Computed values

amorphous SiO2 of ordinary density, built by bond switching, one CO2 molecule, at one cell's lowest site, centred 2.68 Å from the nearest atom of the undisturbed glass, closest contact C to O 2.73 Å, at rest
functional: r2SCAN+rVV10
remark: the glass is a bond-switching model
net AIM charge on the molecule: -0.04 e
maximum bond length in the molecule: 1.169 Å
Δr_max of the host atoms: 0.13 Å
glass-network distortion energy ΔE_dist: 0.04 eV